With RPBE//r2SCAN+rVV10, we obtain for the reaction O-VCl3* + NH3 → O-VCl2(NH2)* + HCl (co-reactant's ligand exchange; following O-H* + VCl4 → O-VCl3* + HCl; the grafted V is bonded to one O and one OH of the surface) on low-cristobalite SiO₂(101) with 4.9 single silanol groups per square nanometre (1.63 nm² surface cell) (remark: not checked against measurements) an E_ads of the unreacted molecule (negative = bound) of -1.03 eV, a net reaction energy including product desorption, from separated reactants to separated products of 0.22 eV, an energy of the separated products relative to the separated reactants, at the best site found of 0.08 eV, a reaction energy ΔE, separated reactants → adsorbed products (before desorption) of 0.50 eV and an energy needed to release the adsorbed product into the gas phase of -0.28 eV.